| Compound | Space group | Theory | Incompressibility [GPa] |
|---|---|---|---|
| Nb9FeRu2 intermetallic | C2/m | DFT (PBEsol) | 217 |
| scandium gallium silicide (Sc4Ga5Si3) | Cm | DFT (PBEsol) | 87 |
| Al2B2P3Sb | R3m | PET-MAD-S 1.6 (machine-learned potential) | 98 |
| CdY2Ag intermetallic | Fm-3m | DFT (PBEsol) | 69 |
| MgPbSn4S6 | P2/m | DFT (PBEsol) | 60 |
| sodium potassium telluride (NaKTe) | F-43m | DFT (PBEsol) | 17 |
| Al4Ga2P3As3 | P-4m2 | PET-MAD-S 1.6+D3(BJ) (machine-learned potential) | 74 |
| PtPdAgMg intermetallic | Pmmm | DFT (PBEsol) | 150 |
| Sn4AgCdMg2Sr2 | C222 | PET-MAD-S 1.6 (machine-learned potential) | 45 |
| BaAl2S4 | I422 | DFT (PBEsol) | 37 |
| Nb8TeS3 | I4mm | rVV10 | 72 |
| yttrium scandium aluminum oxide (YSc2AlO6) | R3 | DFT (PBEsol) | 147 |